Calculated properties

formula  space group  theory  mean energy of a set of vacancies [eV]
Tb₂FeCo₂  Immm  DFT-r2SCAN  1.67
Hf2NiAl3  P63/mmc  DFT-r2SCAN  2.27
Tm₃Y₂Pt₄  P2₁/c  DFT-r2SCAN  1.44
Er3Cu4Ge4  Immm  DFT-r2SCAN  1.77
ZrReFe  Amm2  DFT-r2SCAN  3.05
Ho₂Rh₃In  P3̄m1  DFT-r2SCAN  1.07
C15 LaIr₂  -  DFT-r2SCAN  1.67
φ-AgIn2  I4/mcm  DFT-r2SCAN  0.56
iron disilicide  P4/mmm  DFT-r2SCAN  0.85
Hf₂V₃Co  R3̄m  DFT-r2SCAN  3.64
ScCu₃Al₂  P6₃/mmc  DFT-r2SCAN  1.36
TaPdPt₂  Pmmn  DFT (LDA)  2.05
Zr₅Sn₃  P6₃/mcm  DFT-r2SCAN  2.28
BaCu9Ge4  I4/mcm  DFT-PBEsol  0.58
La₂Ni₂Ge  Immm  DFT-r2SCAN  1.12
C15 ScAl₂  Fd3̄m  DFT-r2SCAN  1.81